crystal; symmetry; functional; lowest optical phonon at the zone centre (negative if imaginary) [cm⁻¹]; mean lattice thermal conductivity at 300 K [W/(m K)]; lattice thermal conductivity across the c axis at 300 K [W/(m K)]; mean lattice thermal conductivity at 300 K with a single isotope of each element [W/(m K)]
BeCd2SeTe2; I-4m2; DFT-PBEsol; 39.00; 6.011; 6.754; 6.174